Computed values

HSE06 gives MgGe(BO3)2 (R-3) a magnetization M of 0.00 μ_B/atom.
Boltzmann equation in r2SCAN gives tetragonal Al2GeS (I-42d) a fraction of the phonon thermal conductivity carried by interband tunneling at room temperature (r2SCAN BTE) of 1.00 %, an anisotropy factor κ_lat(max)/κ_lat(min) at room temperature from the BTE with the r2SCAN meta-GGA of 1.06, a r2SCAN BTE phonon thermal conductivity κ_ph in the direction of poorest heat conduction at room temperature of 16.37 W/mK, a mean ratio of phonon line width to phonon frequency at room temperature (DFT-BTE, r2SCAN) of 0.70 %, a directionally averaged lattice thermal conductivity κ_L at room temperature from the r2SCAN phonon BTE of 16.71 W/mK and a mean phonon thermal conductivity κ_ph at room temperature and 20 nm grain size calculated with the r2SCAN functional of 3.66 W/mK.